First-principles data

Cu3SbSe4 in I-42m, (100) surface, 5.7 Å film by r2SCAN => DOS near E$_{F}$ (about ±0.2 eV) 0.518 states/eV per atom
ordered NiGe$_{0.5}$Si$_{0.5}$(010) slab in P2$_{1}$/m, 5.1 Å film by PW91 => DOS near E$_{F}$ (about ±0.2 eV) 0.543 states/eV per atom